Calculated properties

Calculations on Sr8CuIn2 (C2/m) with r2SCAN meta-GGA yield a Sr 4d PDOS at EF (states/eV/Sr atom) of 0.49, a Cu 3d PDOS at EF (states/eV/Cu atom) of 0.026, an In 5s PDOS at EF (states/eV/In atom) of 0.011 and an In 5p PDOS at EF (states/eV/In atom) of 0.62. Calculations on Y2Cr2C3 (C2/m) with r2SCAN meta-GGA yield an Y 4d PDOS at EF (states/eV/Y atom) of 0.36, a Cr 3d PDOS at EF (states/eV/Cr atom) of 0.56 and a C 2p PDOS at EF (states/eV/C atom) of 0.082. With r2SCAN meta-GGA, we obtain for CaLaY2Co (P4/mmm) a Ca 3d PDOS at EF (states/eV/Ca atom) of 0.63, a La 5d PDOS at EF (states/eV/La atom) of 1.11, a La 4f PDOS at EF (states/eV/La atom) of 0.13, an Y 4d PDOS at EF (states/eV/Y atom) of 1.11 and a Co 3d PDOS at EF (states/eV/Co atom) of 0.34. With r²SCAN+rVV10, we obtain for Tl3Cr2UTe6 (C2/m) a Tl 6s PDOS at EF (states/eV/Tl atom) of 0.019, a Tl 6p PDOS at EF (states/eV/Tl atom) of 0.14, a Cr 3d PDOS at EF (states/eV/Cr atom) of 0.37, a U 6d PDOS at EF (states/eV/U atom) of 0.061, a U 5f PDOS at EF (states/eV/U atom) of 0.83 and a Te 5s PDOS at EF (states/eV/Te atom) of 0.022. Calculations on gamma′-tetranickel nitride with r2SCAN meta-GGA yield a Ni 3d PDOS at EF (states/eV/Ni atom) of 0.93 and a N 2p PDOS at EF (states/eV/N atom) of 0.43. With r2SCAN meta-GGA, we obtain for TiVPt2 (P4/mmm) a Ti 3d PDOS at EF (states/eV/Ti atom) of 0.73, a V 3d PDOS at EF (states/eV/V atom) of 1.11 and a Pt 5d PDOS at EF (states/eV/Pt atom) of 0.19. With r2SCAN meta-GGA, we obtain for La4RhAu (P4/mcc) a La 5d PDOS at EF (states/eV/La atom) of 0.95, a La 4f PDOS at EF (states/eV/La atom) of 0.091, a Rh 4d PDOS at EF (states/eV/Rh atom) of 0.33 and an Au 5d PDOS at EF (states/eV/Au atom) of 0.057. With r2SCAN meta-GGA, we obtain for NiPd8Cu2 (C2/m) a Ni 3d PDOS at EF (states/eV/Ni atom) of 0.76, a Pd 4d PDOS at EF (states/eV/Pd atom) of 0.95 and a Cu 3d PDOS at EF (states/eV/Cu atom) of 0.31. Calculations on CuMnFe4O8 (F-43m) with r²SCAN+U yield a Cu 3d PDOS at EF (states/eV/Cu atom) of 0.42, a Mn 3d PDOS at EF (states/eV/Mn atom) of 0.032, a Fe 3d PDOS at EF (states/eV/Fe atom) of 0.015 and an O 2p PDOS at EF (states/eV/O atom) of 0.061. Calculations on YScC (P3m1) with r²SCAN+rVV10 yield an Y 4d PDOS at EF (states/eV/Y atom) of 0.56, a Sc 3d PDOS at EF (states/eV/Sc atom) of 0.57 and a C 2p PDOS at EF (states/eV/C atom) of 0.095. Calculations on HfRuRhSn (I-4m2) with r2SCAN meta-GGA yield a Hf 5d PDOS at EF (states/eV/Hf atom) of 0.21, a Ru 4d PDOS at EF (states/eV/Ru atom) of 0.31, a Rh 4d PDOS at EF (states/eV/Rh atom) of 0.25, a Sn 5s PDOS at EF (states/eV/Sn atom) of 0.016 and a Sn 5p PDOS at EF (states/eV/Sn atom) of 0.15. Calculations on TiNbO4 (I-4m2) with r²SCAN+U yield a Ti 3d PDOS at EF (states/eV/Ti atom) of 0.55, a Nb 4d PDOS at EF (states/eV/Nb atom) of 0.57 and an O 2p PDOS at EF (states/eV/O atom) of 0.035. With r2SCAN meta-GGA, we obtain for Sr2Ga (C2/m) a Sr 4d PDOS at EF (states/eV/Sr atom) of 0.40, a Ga 4s PDOS at EF (states/eV/Ga atom) of 0.023 and a Ga 4p PDOS at EF (states/eV/Ga atom) of 0.55. With r2SCAN meta-GGA, we obtain for CeSnOS2 (P4/nmm) a Ce 5d PDOS at EF (states/eV/Ce atom) of 0.051, a Ce 4f PDOS at EF (states/eV/Ce atom) of 3.41, a Sn 5s PDOS at EF (states/eV/Sn atom) of 0.30, a Sn 5p PDOS at EF (states/eV/Sn atom) of 0.15, an O 2p PDOS at EF (states/eV/O atom) of 0.036 and a S 3p PDOS at EF (states/eV/S atom) of 0.25. With r²SCAN+rVV10, we obtain for La2N (R-3m) a La 5d PDOS at EF (states/eV/La atom) of 0.34, a La 4f PDOS at EF (states/eV/La atom) of 0.046 and a N 2p PDOS at EF (states/eV/N atom) of 0.043. With r2SCAN meta-GGA, we obtain for CuSF (P-1) a Cu 3d PDOS at EF (states/eV/Cu atom) of 0.32, a S 3p PDOS at EF (states/eV/S atom) of 0.34 and a F 2p PDOS at EF (states/eV/F atom) of 0.058. With r2SCAN meta-GGA, we obtain for CeGa6 (P4/nbm) a Ce 5d PDOS at EF (states/eV/Ce atom) of 0.24, a Ce 4f PDOS at EF (states/eV/Ce atom) of 0.34, a Ga 4s PDOS at EF (states/eV/Ga atom) of 0.024 and a Ga 4p PDOS at EF (states/eV/Ga atom) of 0.075. Calculations on Ti3VFe2 (P4/mmm) with r2SCAN meta-GGA yield a Ti 3d PDOS at EF (states/eV/Ti atom) of 0.34, a V 3d PDOS at EF (states/eV/V atom) of 0.31 and a Fe 3d PDOS at EF (states/eV/Fe atom) of 0.34. Calculations on Sr5Ca7 (Pmm2) with r2SCAN meta-GGA yield a Sr 4d PDOS at EF (states/eV/Sr atom) of 0.36 and a Ca 3d PDOS at EF (states/eV/Ca atom) of 0.21. With r2SCAN meta-GGA, we obtain for YFeC (P4_2/mmc) an Y 4d PDOS at EF (states/eV/Y atom) of 0.47, a Fe 3d PDOS at EF (states/eV/Fe atom) of 0.45 and a C 2p PDOS at EF (states/eV/C atom) of 0.16. With r2SCAN meta-GGA, we obtain for SrCa2Ge (Cmcm) a Sr 4d PDOS at EF (states/eV/Sr atom) of 0.24, a Ca 3d PDOS at EF (states/eV/Ca atom) of 0.14, a Ge 4s PDOS at EF (states/eV/Ge atom) of 0.003 and a Ge 4p PDOS at EF (states/eV/Ge atom) of 0.13. Calculations on Y3NiN (Cmcm) with r2SCAN meta-GGA yield an Y 4d PDOS at EF (states/eV/Y atom) of 0.71, a Ni 3d PDOS at EF (states/eV/Ni atom) of 0.28 and a N 2p PDOS at EF (states/eV/N atom) of 0.082. With r²SCAN+rVV10, we obtain for Ba4PtN (C2/m) a Ba 5d PDOS at EF (states/eV/Ba atom) of 0.47, a Pt 5d PDOS at EF (states/eV/Pt atom) of 0.037 and a N 2p PDOS at EF (states/eV/N atom) of 0.16. Calculations on Sr3GaAl (Pmmn) with r2SCAN meta-GGA yield a Sr 4d PDOS at EF (states/eV/Sr atom) of 0.45, a Ga 4s PDOS at EF (states/eV/Ga atom) of 0.016, a Ga 4p PDOS at EF (states/eV/Ga atom) of 0.32 and an Al 3p PDOS at EF (states/eV/Al atom) of 0.34. With r²SCAN+rVV10, we obtain for CsPuAu2Sb2 (P-3m1) a Pu 6d PDOS at EF (states/eV/Pu atom) of 0.055, a Pu 5f PDOS at EF (states/eV/Pu atom) of 0.29, an Au 5d PDOS at EF (states/eV/Au atom) of 0.008, a Sb 5s PDOS at EF (states/eV/Sb atom) of 0.001 and a Sb 5p PDOS at EF (states/eV/Sb atom) of 0.026. With r2SCAN meta-GGA, we obtain for Ba4CaAg (P4/mmm) a Ba 5d PDOS at EF (states/eV/Ba atom) of 0.60, a Ca 3d PDOS at EF (states/eV/Ca atom) of 0.28 and an Ag 4d PDOS at EF (states/eV/Ag atom) of 0.018. Calculations on Ba6RhN (C2/m) with r²SCAN+rVV10 yield a Ba 5d PDOS at EF (states/eV/Ba atom) of 0.49, a Rh 4d PDOS at EF (states/eV/Rh atom) of 0.049 and a N 2p PDOS at EF (states/eV/N atom) of 0.21. Calculations on CaIrO4 (P2_1) with r2SCAN meta-GGA yield a Ca 3d PDOS at EF (states/eV/Ca atom) of 0.009, an Ir 5d PDOS at EF (states/eV/Ir atom) of 0.20 and an O 2p PDOS at EF (states/eV/O atom) of 0.078. With r2SCAN meta-GGA, we obtain for Ca4GeP (P4/mmm) a Ge 4s PDOS at EF (states/eV/Ge atom) of 0.007 and a P 3p PDOS at EF (states/eV/P atom) of 0.024. With r2SCAN meta-GGA, we obtain for Ca5In2Sb (I4/mcm) a Ca 3d PDOS at EF (states/eV/Ca atom) of 0.48, an In 5s PDOS at EF (states/eV/In atom) of 0.016, an In 5p PDOS at EF (states/eV/In atom) of 1.12, a Sb 5s PDOS at EF (states/eV/Sb atom) of 0.010 and a Sb 5p PDOS at EF (states/eV/Sb atom) of 0.22. With r2SCAN meta-GGA, we obtain for Zr3C (R-3m) a Zr 4d PDOS at EF (states/eV/Zr atom) of 0.72 and a C 2p PDOS at EF (states/eV/C atom) of 0.080. With r2SCAN meta-GGA, we obtain for SrLaPd (C2/m) a Sr 4d PDOS at EF (states/eV/Sr atom) of 0.55, a La 5d PDOS at EF (states/eV/La atom) of 1.01, a La 4f PDOS at EF (states/eV/La atom) of 0.088 and a Pd 4d PDOS at EF (states/eV/Pd atom) of 0.11.